{"formula": "SiMe3Cl adsorbed on bare amorphous InGaZnO4", "case": "non-dissociative adsorption, θ = 0.86 nm⁻²", "xc": "r2SCAN+rVV10", "remark": "one small patch, and a learned potential made the glass; at best metastable, as a reacted form is lower in r2SCAN+rVV10", "shortest bond length between an Cl atom of the adsorbate and an Zn atom of the surface [Å]": 2.39, "largest Δd(Si-Cl) on adsorption [Å]": 0.091, "largest Δd(Si-C) on adsorption [Å]": -0.010}
{"formula": "WCl₅ on hydroxylated wz-ZnO(101̄0) (3.0 terminal OH, 3.0 bridging OH, 3.0 H₂O per nm²)", "case": "non-dissociative adsorption, θ = 0.75 nm⁻²", "xc": "r2SCAN+rVV10", "remark": "a bond of the surface opens", "shortest bond length between an Cl atom of the adsorbate and an Zn atom of the surface [Å]": 2.58, "shortest bond length between an W atom of the adsorbate and an O atom of the surface [Å]": 1.77, "minimum H-bond length, surface O-H···Cl (H···acceptor distance) [Å]": 2.12, "largest Δd(W-Cl) on adsorption [Å]": 0.360}